Calculated properties

PaNF [R-3m, #166] was studied in r²SCAN, where its electron occupation of the 6d subshell per protactinium atom equals 1.6, its occupied Pa 6d band centre relative to the VBM equals -5.09 eV, its electron occupation of the 5f subshell per protactinium atom equals 1.6, its occupied Pa 5f band centre relative to the VBM equals -2.13 eV, its electron occupation of the 2p subshell per nitrogen atom equals 3.7 and its occupied N 2p band centre relative to the VBM equals -4.26 eV.